{"compound": "PbSn", "space_group": "R-3m, No. 166", "system": "-3% equibiaxial strain in (10-10)", "method": "MACE-MPA-0 (machine-learned potential)", "lowest optical phonon frequency at Γ (imaginary shown as negative) [1/cm]": 31.19}
{"compound": "silicon carbide", "space_group": "P-6m2, No. 187", "method": "rev-vdW-DF2", "remark": "doubtful: it includes the strain energy of another functional's geometry", "ΔE (vs. R3m phase) [meV/atom]": 1319}